{"formula": "Ga6InAlN8", "sg": "P-42m", "case": "+0.5% biaxial strain in the (001) plane", "xc": "PET-OMAD-S (machine-learned potential)", "E_strain [meV atom⁻¹]": 0.427, "average in-plane normal stress (+ tensile, − compressive) [GPa]": 1.135}
{"formula": "TaWS3Se", "case": "two-dimensional structure, -2% uniaxial strain in its plane, at right angles to a shortest lattice vector", "xc": "PET-OMAD-S (machine-learned potential)", "E_strain [meV atom⁻¹]": 3.784, "uniaxial membrane stress (negative in compression) [N/m]": -2.023}